DFT results

| formula | theory | energy from the start [eV] |
|---|---|---|
| Si: the Si(001) surface with 3 P and 3 H added, and 2 Si removed, structure c1f987 | DFT-r2SCAN | -3.78 |
| HfO2: the (−111) surface of monoclinic HfO2 with 2 F and 1 H added, structure 1a8cdc | PBEsol | -0.26 |